At the r²SCAN ΔSCF on r²SCAN+rVV10 geometries level, a surface Mo atom (bonded to O and 10 Mo, and to C of the adsorbate; 1.0 Å below the adsorbate-free surface's top heavy atom) beside intact adsorbed tricarbonyl(2,3-dimethylbutadiene)ruthenium on O(2×1)/Mo(110) with threefold-hollow adsorption at θ_O = 0.5 (adsorbate coverage of 0.89 per nm²) (remark: its lab check passed, but had no case like this; at best metastable, as a reacted form is lower) shows an E_B(Mo 3d5/2) (E_F = 0, calibrated to one experimental line) of 228.26 eV, a Mo 3d5/2 binding energy shift relative to the substrate peak of 0.36 eV, a Mo 3d5/2 XPS shift due to initial-state effects, measured from the substrate's own peak of 0.52 eV and a ΔBE_final(Mo 3d5/2) vs. substrate peak of -0.16 eV.